Simulation summary

crystal & case & theory & result \\
\hline
oxygen-deficient Hf0.5Zr0.5O2 in the antipolar Pbca phase, with 1.56% of oxygen sites empty and no charge compensation & clamped to the polar phase's (111) plane at -2% biaxial strain, in its own lowest orientation, one quasi-random Hf16Zr16O63 cell & r²SCAN+rVV10 & effective coordination number of Hf 6.8; mean bond length of Hf 2.122 Å; effective coordination number of Zr 6.6; mean bond length of Zr 2.130 Å; effective coordination number of O 3.4; mean bond length of O 2.124 Å \\
antipolar orthorhombic (Pbca) Hf0.5Zr0.5O2 with N on 3.12% of the anion sites and F on 3.12% of the anion sites & stress-free, one quasi-random Hf16Zr16O60N2F2 cell & r²SCAN+rVV10 & effective coordination number of Hf 6.8; mean bond length of Hf 2.137 Å; effective coordination number of Zr 6.8; mean bond length of Zr 2.150 Å; effective coordination number of O 3.4; mean bond length of O 2.140 Å \\
antipolar orthorhombic (Pbca) HfO2 with Se on 3.12% of the anion sites & stress-free, Hf32O62Se2 cell & r²SCAN+rVV10 & effective coordination number of Hf 6.6; mean bond length of Hf 2.141 Å; effective coordination number of O 3.4; mean bond length of O 2.138 Å; effective coordination number of Se 3.8; mean bond length of Se 2.571 Å \\